Computed values

Crystal, Symmetry, Case, Functional, Remark, Result, lab value
ordered Sn₀.₅Si₀.₅O₂, Cmmm, uniaxial strain ∥ [001]: -0.5%, PBE, -, wavenumber of the lowest-lying optical phonon at the Brillouin zone centre (negative if imaginary) 140.7 cm-1; average ε∞ 4.140, -
PdTe₂ (palladium ditelluride), P3̄m1, +2% (0001) biaxial strain, MACE-MPA-0 (machine-learned potential), -, wavenumber of the lowest-lying optical phonon at the Brillouin zone centre (negative if imaginary) 54.16 cm-1, -
h-boron nitride, -, 2 GPa, rev-vdW-DF2, -, wavenumber of the lowest-lying optical phonon at the Brillouin zone centre (negative if imaginary) 45.54 cm-1, -
EuGe2-type barium disilicide, -, "-4.5% biaxial strain in (0001), no Poisson relaxation", r2SCAN, -, wavenumber of the lowest-lying optical phonon at the Brillouin zone centre (negative if imaginary) 150.3 cm-1, -
MoSnS₄, P3̄m1, -, rev-vdW-DF2, -, wavenumber of the lowest-lying optical phonon at the Brillouin zone centre (negative if imaginary) 34.33 cm-1, -
Hg2NBr, R3m, at 4 GPa, PET-OMat-S+D3(BJ) (machine-learned potential), -, wavenumber of the lowest-lying optical phonon at the Brillouin zone centre (negative if imaginary) 21.31 cm-1, -
RuNiSi, F4̄3m, -, LDA, -, wavenumber of the lowest-lying optical phonon at the Brillouin zone centre (negative if imaginary) 229.3 cm-1, -
NbAs, I41md, +1.5% uniaxial strain along [100], PET-OMat-S+D3(BJ) (machine-learned potential), -, wavenumber of the lowest-lying optical phonon at the Brillouin zone centre (negative if imaginary) 148.9 cm-1, -
TiO2, P3221, +0.8% biaxial strain in the (0001) plane, GFN1-xTB (tight binding), -, wavenumber of the lowest-lying optical phonon at the Brillouin zone centre (negative if imaginary) 43.81 cm-1, -
dyscrasite (Ag₃Sb), Pmm2, -, PBEsol, -, wavenumber of the lowest-lying optical phonon at the Brillouin zone centre (negative if imaginary) 59.35 cm-1, -
marcasite-type ruthenium diantimonide, Pnnm, -2% (001) biaxial strain, r2SCAN, -, wavenumber of the lowest-lying optical phonon at the Brillouin zone centre (negative if imaginary) 95.14 cm-1, -
Ti₂MnFe, P4/mmm, "+2.25% biaxial strain in (001), no Poisson relaxation", PBE, -, wavenumber of the lowest-lying optical phonon at the Brillouin zone centre (negative if imaginary) 147.0 cm-1, -
Hf₂Nb₂MoC₅, R3̄m, -, MACE-MPA-0 (machine-learned potential), -, wavenumber of the lowest-lying optical phonon at the Brillouin zone centre (negative if imaginary) -60.78 cm-1, -
Zr2MoCN2, P3m1, -, PET-MAD-S 1.6 (machine-learned potential), -, wavenumber of the lowest-lying optical phonon at the Brillouin zone centre (negative if imaginary) 104.5 cm-1, -
Sc2Sb2SeTe5, Pm, -, PET-MAD-S 1.6 (machine-learned potential), -, wavenumber of the lowest-lying optical phonon at the Brillouin zone centre (negative if imaginary) 43.29 cm-1, -
CSi7, R3m, -, PET-OMat-S (machine-learned potential), -, wavenumber of the lowest-lying optical phonon at the Brillouin zone centre (negative if imaginary) 91.93 cm-1, -
tetragonal PTO, P4mm, "+1.6% strain along [110], no Poisson relaxation", PET-OMat-S+D3(BJ) (machine-learned potential), -, wavenumber of the lowest-lying optical phonon at the Brillouin zone centre (negative if imaginary) 89.76 cm-1, -
GaBAs₂, R3m, -, CHGNet 0.3.0 (machine-learned potential), doubtful: it relaxed to a cell whose proportions differ from the given one's by over 8%, wavenumber of the lowest-lying optical phonon at the Brillouin zone centre (negative if imaginary) 31.16 cm-1, -
Sr₃CdF₈, Pm3̄m, -, PBE+D3, -, wavenumber of the lowest-lying optical phonon at the Brillouin zone centre (negative if imaginary) 39.99 cm-1, -
Ta₂S₅, C2/m, -, PET-OMAD-S (machine-learned potential), doubtful: it relaxed to a cell whose proportions differ from the given one's by over 8%, wavenumber of the lowest-lying optical phonon at the Brillouin zone centre (negative if imaginary) -58.74 cm-1, -
MgCl₂ (magnesium chloride), P4₂/mnm, -, PBE, -, wavenumber of the lowest-lying optical phonon at the Brillouin zone centre (negative if imaginary) 28.35 cm-1; average ε∞ 2.971; isotropically averaged refractive index n(λ → ∞) 1.724; optical birefringence (extraordinary minus ordinary) 0.009, "MgCl2 (chloromagnesite): refractive index 1.675 (at 589 nm, anisotropic crystal)"
scheelite-type potassium pertechnetate, -, 6 GPa, PBE, -, wavenumber of the lowest-lying optical phonon at the Brillouin zone centre (negative if imaginary) 79.20 cm-1, -
HfTaN2, P-6m2, -, r2SCAN, -, wavenumber of the lowest-lying optical phonon at the Brillouin zone centre (negative if imaginary) 110.8 cm-1, -
ordered Si₂.₅Ge₀.₅C₂, R3m, -, PET-OMat-S (machine-learned potential), -, wavenumber of the lowest-lying optical phonon at the Brillouin zone centre (negative if imaginary) 41.41 cm-1, -